{"formula": "surface reaction SiCl2F(a) → SiClF(a) + Cl(a) on the Si termination of HfSi(210) (unit cell axes b < c < a)", "xc": "rev-vdW-DF2", "Si-Cl separation at the saddle point for the dissociating bond [Å]": 2.98, "absolute value of the transition-state imaginary frequency, frozen slab [cm⁻¹]": 67, "total net Bader charge of the adsorbed species in the TS geometry [e]": -0.95, "ZPE correction to the forward barrier [eV]": -0.01}